Calculated properties

With r2SCAN+rVV10, we obtain for the reaction HF(g) → F(surface) + 1/2 H2(g) on initially bare 4H-SiC(11$\bar{2}$0) slab + 3.7 F nm⁻² (1.07 nm² cell) (remark: this method missed its lab check on metals) a mean reaction energy between zero coverage and this coverage of -1.95 eV.